Within B3LYP-D4/C-PCM, the intermediate in the aqueous cleavage of the Si-H bond of SiH3-H by NH2O⁻ (3 further explicit waters, etchant at 1 mol/L, associative path; at this point: adduct) is found to have a Si-H distance (bond to the leaving group) of 1.502 Å, a Si-O distance (new bond) of 1.942 Å and an angle between the new bond and the bond to the leaving group of 88 degrees.